First-principles data

formula	system	method	remark	result
free-standing HfO2 slab (parent phase: polar orthorhombic Pca21, orientation: (111), cation layers: 10)	polar axis c, with 1 × (F⁻ added on the positive face and O replaced by F on the negative face) per 45 Å² cell	one-shot HSE06 on r²SCAN+rVV10 orbitals and geometries	not checked against measurements; the k-mesh can miss a band edge	electron affinity (from the bulk band edge, polarization's positive face) 2.63 eV; electron affinity (from the bulk band edge, polarization's negative face) 1.64 eV
a free-standing (111) film of 5 cation layers cut from monoclinic (P21/c) Hf0.5Zr0.5O2	Hf and Zr in alternate planes, with 4 × (O replaced by 2 F) on each face per 49 Å² cell	one-shot HSE06 on r²SCAN+rVV10 orbitals and geometries	not checked against measurements; the k-mesh can miss a band edge	electron affinity (from the bulk band edge, mean of both faces) 5.13 eV